Computed values

The reaction Si-H + HBr → Si-Br + H2 of one molecule with one Si-H bond in a-SiCN:H with 39 at.% H (modeled as Si₃₆N₂₂C₂₈H₅₄) (at one 1.49 Å bond picked as typical, with the attacked Si bonded to 2 H and 2 C, and the leaving H to 1 Si) was studied in transition-state theory on r2SCAN+rVV10 (remark: not checked against measurements; the glass is a bond-switching model; no tunnelling or back reaction), where its log10 of the attempt frequency in s⁻¹ at 900 °C, including the zero-point energy factor equals 12.5.